DFT results

compound; space group; system; theory; remark; result
hexagonal Zr2InN; No. 194; +6.75% shear deformation between [0001] and [1-100]; PET-OMat-S (machine-learned potential); -; "energy relative to the unstrained structure 17.68 meV/atom; shearing stress 4.618 GPa"
orthorhombic Au3AgIn3Sb2; No. 20; -; PBEsol; -; DOS within ~0.4 eV of EF 0.348 states/eV per atom
WReO6; -; freestanding sheet; LDA+U; -; DOS within ~0.2 eV of EF 0.331 states/eV per atom
Sn3SeTe2; C2/c; -0.8% biaxial strain in the (001) plane; r2SCAN; -; "energy relative to the unstrained structure 0.922 meV/atom; average in-plane stress (σxx + σyy)/2 (tensile > 0) -0.535 GPa"
BiAs3Te6; P21/m; -; optPBE-vdW; -; electron effective mass m* 0.18 m_e
orthorhombic Cd4Hg2SeSTe4; No. 21; -; HSE06; -; first-shell Se bond distance (max.) 2.707 Å
trigonal GaAl3B2N6; No. 156; under 10 GPa pressure; HSE06@PBE; -; theoretical band gap 5.11 eV
tetragonal Ir2CoNiAl4; No. 99; -; HSE06; -; "DOS within ~0.2 eV of EF 0.161 states/eV per atom; spin polarization P close to the Fermi level -4.61 %; Voigt–Reuss–Hill shear modulus 130.2 GPa; aggregate Young's modulus Y (VRH) 321.6 GPa; C11 371.4 GPa; C12 123.0 GPa"
orthorhombic Co3Cu3Sn2; No. 47; -; rev-vdW-DF2; doubtful: it includes the strain energy of another functional's geometry; formation energy from the elements 0.09 eV per atom
monoclinic Ag2HgSnSTe3; No. 8; +1.6% equibiaxial strain in (010), other strain components zero; PBEsol0; -; theoretical band gap 0.88 eV
tetragonal Sr6AgIn; No. 139; -; r2SCAN; -; volume 43.7 Å³/atom
trigonal Cr4ZrSe8; No. 164; -; r2SCAN; -; theoretical band gap 0.00 eV
monoclinic Sr2AgCd; No. 11; -; PET-OMat-S (machine-learned potential); without LO-TO splitting; highest phonon wavenumber at q = 0 (without LO–TO splitting) 112 cm⁻¹
tetragonal Mn5Fe2Pt3; No. 123; -; PBEsol; -; volume 12.8 Å³/atom
CaAg2SnTe4; I-42m; -; HSE06; -; "density 5.078 g/cm3; avg. NN distance rNN 2.819 Å; length of lattice vector a 6.815 Å; lattice parameter c 12.46 Å; Te-site bond length averaged over the 4 nearest neighbours 2.876 Å"
rhombohedral LaCuS3; No. 167; -; LDA; -; DOS within ~0.4 eV of EF 0.398 states/eV per atom